Computed values

r2SCAN meta-GGA predicts that an O vacancy near the interface of SiO2 on Si0.75Ge0.25(001) strained to Si (5.6 Å into the amorphous SiO2 from interface 1, at a site bonded to 2 Si) (remark: one site in one model; shallow levels aren't counted) has an equilibrium defect charge state across the full band gap of Si0.75Ge0.25 of 0.00 e.